Computed values

[PBEsol] K₂MgC₂O₆ in R3̄m, rhombohedral, Ag-on-Mg substitution, 1 in 4 (remark: doubtful: the moment doesn't fit the electron count, so bands are partly filled on this k-mesh): net magnetic moment of the simulation cell (spin only) = 0.777 Bohr magnetons, largest atomic spin magnetic moment = 0.246 Bohr magnetons
[r²SCAN] La₄GeAs₂ in I4̄2d, tetragonal, In-on-Ge substitution, 1 in 4: a-axis length = 9.342 Å, unit-cell edge length c = 9.295 Å, mean distance between the dopant and its 8 nearest neighbours = 3.317 Å, change in average atomic volume = 1.473 %
[BEEF-vdW] Sr₃Nb₂O₇ in I4/mmm, tetragonal, neutral interstitial Nb, 24-atom cell: N(E) within ~0.4 eV of EF = 0.433 states/eV per atom
[HSE06] SrAgBiSe₃ in P2₁/m, monoclinic, (010) surface plane, 4.2 Å film: computed minimum direct energy gap = 2.505 eV
[WC] CaSc2Pt3 in P4/mmm, Ni substituting for Pt (14-fold site), 1 in 12 (remark: doubtful: it includes the strain energy of another functional's geometry): substitutional energy = 1.64 eV
[PBEsol] Ga2SnBi2 in I4/mmm, (101) surface, 11.2 Å film (remark: doubtful): N(E) within ~0.2 eV of EF = 0.503 states/eV per atom
[HSE06] Hf2Co3Ge, (10-10) film, about 9 Å thick (on the ordered crystal's own axes), with Ni for the outermost Co: N(E) within ~0.2 eV of EF = 0.605 states/eV per atom
[HSE06] ordered In₀.₂₅Ga₀.₇₅As₀.₂₅Sb₀.₇₅ in R3m, rhombohedral, (112̄0) surface plane, 4.3 Å film: computed minimum direct energy gap = 1.942 eV